NiAl (space group Pm3̄m, cubic), H-O pair, with H interstitial and O substituting off-center for Ni,, CsCl-type, 108 sites, 2.09 Å separation, no host atom shared as a neighbour, H surrounded by 1 Ni, O by 4 Al and 1 Ni
functional: RPBE on rescaled r²SCAN geometries
remark: not checked against measurements; the lone H has another site of nearly the same energy; may include binding to the vacancy beside O
Eb (positive if bound): 0.211 eV

Ru (space group P63/mmc), Si-H pair (Si on Ru's site and interstitial H), 96-site supercell, 3.55 Å apart, sharing 2 host neighbours, H beside 6 Ru
functional: PBEsol on rescaled r²SCAN geometries
remark: not checked against measurements
Eb (positive if bound): 0.013 eV